tetragonal (P42/nmc) Hf0.5Zr0.5O2 (clamped to the polar phase's (101) plane at -1% biaxial strain, in its own lowest orientation, one quasi-random Hf16Zr16O64 cell) was studied in r2SCAN+rVV10, where its σ∥ (mean in-plane stress, tensile positive) equals -4.0 GPa.